Calculated properties

monoclinic MgZnSiO4 (#12), neutral Mg vacancy defect (site 1 of 2), 28-atom cell, from the pure elements
functional: r2SCAN+D3(BJ)
E_form: 9.03 eV

rhombohedral SrPdNiZn (#160)
functional: r²SCAN
a-axis lattice constant: 4.288 angstrom
cell parameter along the c axis: 15.60 angstrom

VPt14Zn (P4/mmm), Au substituting for Pt (site 1 of 5), 1 in 28
functional: HSE06
remark: doubtful: it includes the strain energy of another functional's geometry
energy of substitution: -0.03 eV

rhombohedral Sc2Ge2Te5 (#160), neutral native Ge interstitial, 36-atom cell, from the pure elements
functional: r2SCAN+rVV10
E_form: 1.31 eV

orthorhombic Cu2HgSnS2Te2 (#42), Cd dopant on a Hg site, 1 in 4
functional: PBEsol
mean density of states in a window of roughly ±0.4 eV centred on E_F: 0.177 states/eV per atom

Sr2Sc2Bi2S (I4/mmm)
functional: r²SCAN
mean density of states in a window of roughly ±0.4 eV centred on E_F: 0.937 states/eV per atom

cubic perovskite BaMoO3 (#221), As dopant on an O site, 1 in 24
functional: PBEsol+DMFT
largest paramagnetic-state d-shell local moment at long times: 0.974 μ_B
max. d-shell μ_inst: 1.946 μ_B

tetragonal Pd4Zn2GaSn (#123), Ni dopant on a Zn site (14-fold site), 1 in 8
functional: HSE06
energy of substitution: 0.57 eV

monoclinic Ti5CrN6 (#12), (010) surface plane, 13.3 Å film
functional: BLYP
remark: not the ground state; doubtful: it includes the strain energy of another functional's geometry
surface energy per unit area: 2.20 J m⁻²

monoclinic SiTe (#5), 2D sheet, 1 layer
functional: r2SCAN+D3(BJ)
conduction band minimum below the vacuum level: 3.63 eV

monoclinic Mg4Pt2Ga3 (#12), (100) surface plane, 13.6 Å film
functional: EV93
WF: 2.80 eV

orthorhombic Pb8SSe6Te (#65), Sb dopant on a Se site (site 2 of 2), 1 in 12
functional: HSE06
energy of substitution: 2.07 eV

trigonal Pt3S2Se2Te2 (#156), neutral antisite Te on the Pt sublattice (next to 3 S and 3 Se), 36-atom cell, from the pure elements
functional: LDA
remark: doubtful: it includes the strain energy of another functional's geometry
E_form: 1.21 eV

tetragonal YZr2Ni9 (#123), neutral Y vacancy defect, 48-atom cell, from the pure elements
functional: r²SCAN
E_form: 3.68 eV

trigonal YScAlN3 (#156), neutral N vacancy defect (site 2 of 6), 48-atom cell
functional: HSE06
computed energy gap between occupied and unoccupied states: 0.000 eV

MgZn7O8 (C2), neutral Zn vacancy (site 1 of 4), 32-atom cell
functional: r²SCAN
net magnetic moment of the simulation cell (spin only): 1.998 μ_B
max. atomic spin moment m_s: 0.346 μ_B

hexagonal UAuSn (#194), (11-20) surface plane, 7.5 Å film
functional: PBEsol
net spin moment: 0.98 Bohr magnetons per atom

VNbO4 (I41/a), (001) surface, 7.6 Å film
functional: HISS
computed energy gap: 3.22 eV

tetragonal Co5BSi2 (#140), (101) surface plane, 7.7 Å film
functional: PBEsol
computed energy gap: 0.00 eV

rhombohedral Bi2Se3 (#167), (0001) surface plane, 9.7 Å film
functional: HSEsol
E_vac − E_VBM: 5.18 eV

cubic TiTaNbIr (#216)
functional: PBEsol
elastic tensor component C44: 86.78 GPa
polycrystalline Poisson's ratio ν (Hill average): 0.316
isotropic aggregate V_P: 5.134 km/s
shear sound speed (polycrystalline): 2.664 km/s
elastic-constant Debye temperature T_D: 353.6 K

rhombohedral MnFe4 (#166)
functional: optPBE-vdW
mean density of states in a window of roughly ±0.4 eV centred on E_F: 1.148 states/eV per atom
spin polarisation in the vicinity of the Fermi level: 39.19 %
max. atomic spin moment m_s: 1.998 μ_B

Mn2FeGaC (P2/m), B substituting for C, 1 in 6
functional: PET-OMat-S (machine-learned potential)
energy of substitution: 0.33 eV

tetragonal Al2S2Se (#109)
functional: PBEsol
elastic tensor component C33: 49.39 GPa
elastic tensor component C44: 21.05 GPa
polycrystalline Poisson's ratio ν (Hill average): 0.225
isotropic aggregate V_P: 4.487 km/s
shear sound speed (polycrystalline): 2.672 km/s
elastic-constant Debye temperature T_D: 305.4 K